* NdTmH2Br4 (P-6m2, No. 187): r²SCAN+rVV10 Nd–H nearest-neighbor distance 2.23 Å, Tm–H nearest-neighbor distance 2.23 Å, Tm–Br nearest-neighbor distance 2.90 Å, Nd–Br nearest-neighbor distance 2.99 Å
* Hf3VRh2 (P4/mmm, No. 123): DFT-r2SCAN Hf–Rh nearest-neighbor distance 2.80 Å, Hf–V nearest-neighbor distance 2.86 Å
* Hf2Ni3CuAl2 (P3m1, No. 156): DFT-r2SCAN Ni–Al nearest-neighbor distance 2.42 Å, Cu–Al nearest-neighbor distance 2.49 Å, Hf–Ni nearest-neighbor distance 2.61 Å
* Tl2ZnSnBr6 (R-3, No. 148): r²SCAN+rVV10 Zn–Br nearest-neighbor distance 2.60 Å, Sn–Br nearest-neighbor distance 2.92 Å, Tl–Br nearest-neighbor distance 3.31 Å